Simulation summary

With rev-vdW-DF2, we obtain for Co(CO)(NO) adsorbed on the mixed aluminum/cobalt-terminated (110) face of CoAl already covered with 11.0 oxygen atoms per square nanometer (cell cross-section 0.91 nm^2) (remark: the surface itself rearranges) a net Bader charge on the adsorbate of -0.87 e, a work function change on adsorption of -0.55 eV and a highest harmonic wavenumber of the adsorbate of 1837 cm-1.

With GGA-PBEsol, we obtain for Pd_2/θ-TaN(0001) with 1 ML NH occupying the next N sites (remark: an idealized termination; the same calculation in r2SCAN+rVV10 missed its lab check; reactions weren't searched for, so a lower one may exist) an energy of a form that breaks surface bonds, relative to the lowest intact form of -0.84 eV.

Calculations on the reaction H2(g) + CH3* → H* + CH4(g) (exchange with a surface group; the molecule's H atom bonds to the surface group's C atom, and the rest of the molecule stays on the surface) at a surface In atom on otherwise clean InSb(110) surface (H on an adjacent Sb, 1.80 nm² surface cell) with rev-vdW-DF2//r2SCAN+rVV10 (remark: not checked against measurements) yield an adsorption energy before reaction (negative if bound) of -0.06 eV, a reaction energy (from the separated reactants to the separated products) of -0.14 eV, a reaction energy (from the separated reactants to the adsorbed products, before desorption) of -0.30 eV and a desorption energy of the gaseous product of 0.16 eV.

With ωB97M-V/C-PCM//B3LYP-D4, we obtain for the aqueous cleavage of the In-P bond of In(OH)2(H2O)-PH2 (a cluster model of InP) by acid hydrolysis with H3O⁺ (1 further explicit water, etchant at 1 mol/L, hydrolysis) (remark: this method missed its lab check; includes the metal's uptake of water; the metal may hold too few waters; with so few waters the separated reactants lie too high, so the etchant seems too reactive) a Gibbs energy of the reactant complex relative to the separated reactants (25 °C) of -81.8 kJ/mol, a Gibbs energy of the first transition state relative to the separated reactants (2 H transfers, 25 °C) of 35.2 kJ/mol, a Gibbs energy of the intermediate relative to the separated reactants (with the bond whole and no new group other than water on the metal, 25 °C) of -43.2 kJ/mol, a Gibbs energy of the second transition state relative to the separated reactants (In-P breaks, 25 °C) of -15.9 kJ/mol and a Gibbs energy of the product complex relative to the separated reactants (25 °C) of -14.5 kJ/mol.

With r2SCAN with HSE06 band edges, we obtain for B(Nb) in B-Nb2O5 (C2/c) (Δμi = 0 for all elements, relative to the elemental phases) (remark: not checked against measurements) a formation energy with Fermi level in mid gap of 5.45 eV and a most stable charge with Fermi level in mid gap of -2 e.

Calculations on an O atom (bonded to 2 In and 1 Zn; 2.53 Å from the defect) at an O vacancy holding two H (charge 0; as two H on metals; the missing O was bonded to 1 In, 1 Ga and 2 Zn; nearest metals Ga at 1.6 Å, Zn at 1.9 Å, In at 2.5 Å, Zn at 2.7 Å and Zn at 3.4 Å) in amorphous indium gallium zinc oxide with an atomic ratio of In:Ga:Zn = 4:2:3 with HSE06 on r2SCAN geometries (remark: such values missed their lab check; a learned potential made the glass) yield a quadrupole coupling C_Q of ¹⁷O of 4.84 MHz.

Calculations on cyclo[C(CH3)CH(O)CHCHCH]* → cyclo[C(CH3)CH(O)CHCCH]* + H* on Ir(100) with RPBE//rev-vdW-DF2 yield an activation barrier from the adsorbed reactant of 0.92 eV.

Calculations on an O atom (of a hydroxyl; neighbours In at 2.12 Å (which has 5 O), In at 2.14 Å (5 O); H at 0.981 Å; 0.98 Å from the defect) at interstitial H (charge +1; as a hydroxyl; nearest metals In at 2.6 Å, In at 2.7 Å, In at 2.7 Å, Zn at 2.9 Å and Ga at 3.0 Å) in amorphous indium gallium zinc oxide with an atomic ratio of In:Ga:Zn = 3:1:2 with LAK with a full core hole on r2SCAN geometries (remark: such values missed their lab check; a learned potential made the glass; the structure isn't a minimum in HSE06) yield a shift of the onset of the O K-edge absorption (relative to the same atom without the defect) of 1.99 eV and a shift of the centroid of the O K-edge absorption (relative to the same atom without the defect) of 1.20 eV.

With RPBE on r2SCAN geometries, we obtain for amorphous Ta75Si25 with one added Zr atom (largest-void insertion with ionic relaxation, mean of the per-site values) (remark: the same calculation in r2SCAN missed its lab check; a learned potential made the glass; other atoms move most in some hops; single hops understate the barrier to diffusion) a barrier of the easiest single hop of 2.37 eV and a solution energy at the easiest hop's saddle (against bulk Zr) of 3.86 eV.

With CCSD(T)//ωB97X-D3(BJ), we obtain for gaseous Ag(Me-amd) (name: (N,N'-dimethylacetamidinato)silver) (remark: not checked against measurements) a vertical ionization energy of 6.88 eV, an adiabatic ionization energy of 6.71 eV, a vertical electron affinity of 0.59 eV, an adiabatic electron affinity (the anion is rearranged) of 0.98 eV and an anion vertical detachment energy (the anion is rearranged) of 1.64 eV.

Calculations on K(i) in alpha-quartz SiO2 (charge 0, spin 1/2, about C1 symmetry, nucleus: K with 7 O at 2.40 to 2.76 Å, part of the defect, 2.93 Å from the atom with the most spin) with r2SCAN on HSE06 geometries (remark: this charge is never the stable one; the isotropic part lacks core polarization) yield an isotropic ³⁹K hyperfine coupling a of 3.27 MHz and an axial ³⁹K hyperfine coupling b (A∥ = a + 2b) of 0.11 MHz.

With HISS, we obtain for a V_O–H complex near the SiO2/polar GaN interface (5.8 Å deep in a-SiO2 on Ga-face GaN (0001), interface 1) (remark: one site in one model; the passivant doesn't stay bonded at the defect; the defect moves or rebonds away from this site; not checked against measurements) a binding energy (positive if bound) relative to a free H atom (Fermi level at the VBM of GaN) of 5.51 eV and a binding energy (positive if bound) relative to a free H atom (Fermi level at mid-gap of GaN) of 3.48 eV.

Calculations on the reaction 8 HfN(s) + Hf(N(CH3)2)4(g) → 3 Hf3N4(s) + 2 C(s) + 6 CH4(g) with optB88-vdW//rev-vdW-DF2 (remark: this method missed its lab check, putting depositions too far uphill) yield an electronic reaction energy of -7.22 eV, a reaction free energy with each gas at 1 bar (200 °C) of -10.26 eV, a reaction free energy with each gas at 1 bar (300 °C) of -10.79 eV and a reaction free energy with each gas at 1 bar (400 °C) of -11.31 eV.

With PBEsol ΔSCF on r2SCAN+rVV10 geometries, we obtain for a C atom (in C6H14O2Ti; bonded to 3 H and C; one of 4 alike) of the adsorbed product of the step O-H* + O-Ti(OiPr)3* → (O)2Ti(OiPr)2* + iPrOH (earlier: Ti(OiPr)4 binds at O-H and loses OiPr as iPrOH) on amorphous InGaZnO4 with 6.9 OH per nm² (coverage 0.86 per nm²) (remark: its lab check passed, but had no case like this; one small patch, and a learned potential made the glass; the surface is metastable, as it has a lower form; the product may have lower forms) a core-level C 1s binding energy (from the vacuum level of the adsorbate-free surface, calibrated to one measured line) of 289.67 eV.

Calculations on an O atom (bonded to 4 Zn; 3.37 Å from the defect) at an O vacancy holding two H (charge +2; as one H on metal and a hydroxyl; the missing O was bonded to 1 Ga and 3 Zn; nearest metals Ga at 1.7 Å, Zn at 2.1 Å, Zn at 2.1 Å, Zn at 2.3 Å and Zn at 3.4 Å) in amorphous Ga-Zn-O with Ga:Zn = 1:5 with LAK on r2SCAN geometries (remark: such values missed their lab check; a learned potential made the glass; the sign means little, as η is near 1) yield a quadrupole coupling C_Q of ¹⁷O of 2.24 MHz.

Calculations on a gain peak (mostly the Si-H stretch of SiH bonded to three Rh) in the infrared difference spectrum (after less before, reacting groups only, field normal to the surface, 20 cm-1 line width) of the step SiH2Cl* → SiH2* + Cl* (earlier: SiH2Cl2 dissociates at its bond to Cl) on pristine Rh(111) slab (supercell cross-section 1.0 nm²) with r2SCAN+rVV10 (remark: not checked against measurements; the product may have lower forms) yield an infrared intensity gained (per cell, as that of one line of the same height) of 31 km/mol.

With r²SCAN, we obtain for an O atom (bonded to 4 In; 3.57 Å from the defect) at an O vacancy holding one H (charge +1; as H on metal; the missing O was bonded to 4 In; nearest metals In at 2.0 Å, In at 2.3 Å, In at 2.4 Å, In at 2.8 Å and In at 4.0 Å) in amorphous In2O3 (remark: not checked against measurements; a learned potential made the glass; without the cell's charged background, about 0.2 eV higher per unit of positive charge; with the core hole its sign may differ) an initial-state O 1s binding-energy shift (relative to its element's mean in the defect-free film) of 0.44 eV and an initial-state O 1s binding-energy shift (relative to the same atom without the defect) of -0.04 eV.

Calculations on a Ga atom (bonded to 4 O; 3.32 Å from the defect) at an O vacancy (charge +2; the missing O was bonded to 2 In and 2 Zn; nearest metals Zn at 1.8 Å, In at 2.3 Å, In at 2.3 Å, Zn at 2.8 Å and Ga at 3.3 Å) in amorphous indium gallium zinc oxide with an atomic ratio of In:Ga:Zn = 1:1:2 with r²SCAN (remark: such values missed their lab check; a learned potential made the glass) yield a quadrupole coupling C_Q of ⁷¹Ga of -15.9 MHz and a field-gradient asymmetry η of 0.50.

Calculations on the reaction F* + H* → HF(g) (recombinative desorption) at facing atoms of two dimer rows (Si-F and Ge-H) on otherwise uncovered silicon (001) surface with 2×1 periodicity (periodic surface cell, 2.36 nm²) with RPBE//r2SCAN+rVV10 (remark: r2SCAN+rVV10 missed its lab check on barriers; a bare dimer is flat rather than buckled in some state; a spin crossing wasn't calculated; a state with two lone dangling bonds may have a lower, spin-polarized form) yield an activation barrier of 2.71 eV and a reverse barrier (from the adsorbed products) of 0.54 eV.

Calculations on Zr(Al) in ordered AlSb0.75As0.25 (P-43m) (atomically ordered alloy) with r2SCAN+rVV10 yield a unpaired electrons (charge +1) of 0.0 and a unpaired electrons (charge 0) of 1.

Calculations on amorphous Si2N2O with one added Au atom (charge state 0, ground-state site in each structural model, averaged over models) with PBEsol on r2SCAN geometries (remark: not checked against measurements; a learned potential made the glass; charge or spin leaves the guest in some cells) yield a solution energy (against bulk Au) of 2.52 eV and a solution energy (against a free Au atom) of -1.21 eV.

With r²SCAN, we obtain for polar orthorhombic Hf0.5Zr0.5O2 with Ti substituting for 12.5% of the cations (coherent with the (001) plane of the polar phase at -2% biaxial strain, in its own most stable orientation, one SQS supercell (Hf14Zr14Ti4O64)) (remark: not checked against measurements) an energy relative to the polar Pca21 film of -10.8 meV per formula unit.

With harmonic transition-state theory on rev-vdW-DF2, we obtain for the reaction Al(C2H5)3* → Al(C2H5)2* + C2H5* on Al-terminated γ-TiAl(110) precovered with 8.8 CH3 per nm² (1.37 nm² cell) (remark: this method missed its lab check on clean surfaces' barriers; the surface itself rearranges; the layer has a lower arrangement that the search missed; the search may have missed a lower arrangement of the layer; may include a further rebuilding of the surface; the layer is metastable; may be too fast, as any rise to the separated fragments isn't counted) a log10 of the forward rate constant in s⁻¹ (200 °C) of -5.4, a log10 of the forward rate constant in s⁻¹ (300 °C) of -2.7 and a log10 of the forward rate constant in s⁻¹ (400 °C) of -0.8.

With harmonic transition-state theory on RPBE//rev-vdW-DF2, we obtain for the reaction SiCl4* → SiCl3* + Cl* on Si-terminated MnP-type RhSi(011) (axes b < a < c) precovered with 10.1 F per nm² (cell cross-section 1.58 nm^2) (remark: the surface itself rearranges; the layer rearranges into a lower form than its reference; the layer has a lower arrangement that the search missed; the saddle has no imaginary mode on a rigid slab; counts from the reactant's rearranged layer; the top may be too high, as its layer is in a higher form than the reactant's; may include a further rebuilding of the surface; the saddle is mainly another motion than the bond's breaking; may be too fast, as any rise to the separated fragments isn't counted; the reactant is unbound in this method, so this means little) a log10 of the forward rate constant in s⁻¹ (200 °C) of -15.0, a log10 of the forward rate constant in s⁻¹ (300 °C) of -10.3 and a log10 of the forward rate constant in s⁻¹ (400 °C) of -6.9.